Calculated properties

Q: What does DFT-LDA give for a nanosheet of tungsten diselenide?
A: The ionization energy is 5.35 eV.

Task: estimate the rev-vdW-DF2 result for the (110) WGeSi surface (I4mm, tetragonal) (4.6 Å thick).
Answer: work function 4.77 eV